DFT results

At the DFT-PBE level, MnSe (P42cm) shows a magnetic moment per atom of 0.0 Bohr magnetons per atom.
At the r²SCAN+rVV10 level, Ba2P2PoS5 (P-1) shows a calculated density of 4.29 g cm⁻³, an energy relative to competing phases of 63 meV atom⁻¹ and a cohesive energy Ec of 4.17 eV atom⁻¹.
According to DFT-r2SCAN, TmPd2Ge2 (I4/mmm) (remark: 4f moments left out) has a magnetic moment per atom of 0.0 Bohr magnetons per atom.
At the DFT-r2SCAN level, Li3Mn4Ni4Ge4 (lithium manganese nickel germanide) (I-42m, No. 121) shows a ΔHf of -0.3 eV atom⁻¹.
At the DFT-r2SCAN level, Ce4Ni15Al5 (Cmmm) (remark: the magnetic order is undecided) shows a magnetic moment per atom of 0.1 Bohr magnetons per atom.
According to DD-r²SCANH with spin-orbit coupling, Ta3SI7 (P3m1, No. 156) has a theoretical bandgap energy of 1.4 eV.
At the DFT-r2SCAN level, LiBa2PuO6 (Fm-3m) shows a calculated density of 7.11 g cm⁻³, an energy relative to competing phases of -65 meV atom⁻¹ and a cohesive energy Ec of 5.42 eV atom⁻¹.
According to r²SCAN+rVV10, Cs2RbInCl6 (R-3) has a cell volume per atom of 34 Å3/atom.